[DFT-r2SCAN] ordered AlP0.375As0.625 (P2), constrained to the Ga8P3As5 lattice: hole mass (harmonic mean over directions) = 0.308 m_e
[HSE06@PBE] indium(II) selenide, 2D form, +1.6% in-plane uniaxial strain perpendicular to the shortest lattice vector: calculated band gap = 1.9 eV
[DFT-PBEsol] TiTa2W3 (P2/m): density of states within about 0.2 eV of the Fermi level = 0.972 states/eV per atom
[DFT-PBE] AgNiSn2 (P-3m1): resistivity times mean free path, ρλ (in the basal plane) = 9.448 10⁻¹⁶ Ω m², resistivity times mean free path, ρλ (along c) = 16.04 10⁻¹⁶ Ω m²
[SevenNet-l3i5 (machine-learned potential)] InGaO3 (C2/m): energy of formation = -1.6 eV/atom
[DFT-r2SCAN] La3ScO6 (R-3): calculated band gap = 4.5 eV
[PET-OMAD-S (machine-learned potential)] GeBiInTe4 (P2): bulk modulus = 26 GPa
[DFT-HSE06] HfSSe, 2D form: calculated band gap = 1.4 eV
[DFT (LDA)] ordered Na0.5Li2.5As (P3m1) (remark: without LO-TO splitting): top optical phonon = 451 cm-1
[DFT-PBEsol] CoAg (P-6m2): lattice constant a = 2.669 Å, lattice constant c = 4.470 Å, density = 10.05 g/cm³, mean distance to the nearest neighbour = 2.669 Å
[rev-vdW-DF2] ZrSeTe (P-6m2): volume = 28 Å³/atom
[revPBE] Co3Pt3Cu2 (R3m) (remark: doubtful: it includes the strain energy of another functional's geometry): energy of formation = 0.0 eV/atom